r2SCAN+rVV10 run on Th3N4 [R-3m] finished: theoretical density = 10.60 g/cm^3, signed distance to the hull of all other phases (positive above) = -227 meV atom⁻¹, E_coh = 7.36 eV atom⁻¹; vs experimental value: density 10.5 g/cm³ (rhombohedral, theoretical (full) density)
r2SCAN run on SrThSc2Si2 (strontium thorium scandium silicide) [P4/nmm] finished: theoretical density = 5.05 g/cm^3, signed distance to the hull of all other phases (positive above) = 71 meV atom⁻¹, E_coh = 4.77 eV atom⁻¹, electronic density of states at the Fermi level N(E_F) = 0.44 per eV per atom
r2SCAN run on Rh2O3 [R-3c] finished: theoretical density = 7.97 g/cm^3, signed distance to the hull of all other phases (positive above) = 7 meV atom⁻¹, E_coh = 4.77 eV atom⁻¹; vs experimental value: density 8.02 g/cm³ (I, corundum, 298 K, X-ray density)
r2SCAN run on zinc metasilicate ilmenite finished: theoretical density = 5.24 g/cm^3, signed distance to the hull of all other phases (positive above) = 115 meV atom⁻¹, E_coh = 5.31 eV atom⁻¹; vs experimental value: density 5.253 g/cm³ (ilmenite, X-ray density, powder X-ray diffraction)